Formula & Space group & Case & Method & Remark & Highest zone-center phonon frequency [cm-1] \\
\hline
Ga4AlN2As3 & R3m & +1% biaxial strain in the (0001) plane, other dimensions held & GGA-PBEsol & without LO-TO splitting & 672 \\